Computed values

V7Al45 [C2/m, #12]
functional: r²SCAN
elastic constant (C11): 207 GPa
elastic constant (C12): 55.5 GPa
elastic constant (C13): 53.4 GPa
elastic constant (C22): 205 GPa
elastic constant (C23): 59.7 GPa
elastic constant (C33): 201 GPa

VAu4 [I4/m, #87]
functional: r²SCAN
elastic constant (C16): -2.5 GPa